Task: estimate the r2SCAN+SOC result for Y3GeO5(OH)3 [P21/m].
Answer: Eg (r2SCAN+SOC) 5.01 eV

Q: What does r²SCAN give for FeIrS₄ [P2₁/c]?
A: The D(EF) is 0.54 per eV per atom.